With GFN1-xTB (tight binding), we obtain for Al1 Ge10 Si1 [P1] (dopant pair: middle) an energy change ΔE on forming the pair from isolated defects of 0.052 eV.
Calculations on C1 In2 N7 Sc4 Y2 [Cm] (closely spaced dopants) with DFT-PBE yield an energy change ΔE on forming the pair from isolated defects of -0.383 eV.
Calculations on AlPb5S2Se2Te2 [Cm] (close pair) with MACE-MPA-0 (machine-learned potential) yield an energy change ΔE on forming the pair from isolated defects of 0.114 eV.
Calculations on Ga2 In5 Se6 Si1 Te2 [P3m1] (closely spaced dopants) with PBE+D3(BJ) (remark: doubtful: the reference from which the result counts may be unsound) yield an energy change ΔE on forming the pair from isolated defects of -0.587 eV.